DFT results

* a-InGaZnO4 at a low density of 4.75 g/cm³, O atom (neighbours Ga at 1.81 Å (which has 3 O), Ga at 1.89 Å (4 O), In at 2.20 Å (5 O); 3.29 Å from the defect) at an O vacancy (charge +1; the missing O was bonded to 2 In and 1 Ga; nearest metals In at 1.8 Å, Ga at 2.0 Å, Zn at 3.0 Å, In at 3.1 Å and Ga at 3.4 Å): LAK on r2SCAN geometries (remark: not checked against measurements; a learned potential made the glass; this form is never the stable one in HSE06) isotropic ¹⁷O hyperfine coupling -28.3 MHz, principal ¹⁷O hyperfine value (smallest in size) -16.3 MHz, principal ¹⁷O hyperfine value (middle in size) -16.6 MHz, principal ¹⁷O hyperfine value (largest in size) -52.1 MHz